Relaxed structures from a DFT study of the gas-phase ligand exchange IrH3F3 + AlH3 → IrH4F2 + AlH2F

They can include metastable forms and fragments. Learned potentials proposed many of the starting structures.

A free molecule (2 F, 4 H and 1 Ir atoms, quartet), relaxed in ωB97X-D3(BJ):
7
pbc="F F F"
Ir -0.097 0.189 0.007
F -1.593 0.678 -1.088
F 0.421 1.622 1.171
H -0.105 -1.227 -0.696
H 1.074 -0.673 0.628
H -0.819 -0.829 1.076
H 1.118 0.24 -1.098

The products' complex (1 Al, 3 F, 6 H and 1 Ir atoms, quartet), relaxed in ωB97X-D3(BJ):
11
pbc="F F F"
Ir 1.312 -0.22 -0.313
F -0.713 -0.053 -1.033
F 0.019 0.541 1.241
F -2.255 -1.129 0.964
H 2.089 0.855 -1.249
H 2.7 -0.807 0.071
H 2.023 -0.78 -1.571
Al -1.588 0.312 0.493
H -2.525 1.559 -0.09
H 1.274 -1.822 -0.011
H -2.335 1.544 1.498

The reactants' complex (1 Al, 3 F, 6 H and 1 Ir atoms, quartet), relaxed in ωB97X-D3(BJ):
11
pbc="F F F"
Ir 1.1 -0.861 0.237
F 0.359 1.155 0.207
F 1.185 -1.255 2.091
F -0.986 -0.848 -0.236
H 2.638 -0.675 0.134
H 1.513 -2.275 -0.258
H 1.525 -0.752 -1.293
Al -1.34 0.938 -0.358
H -2.546 0.988 0.799
H -1.546 1.245 -1.887
H -1.903 2.339 0.565
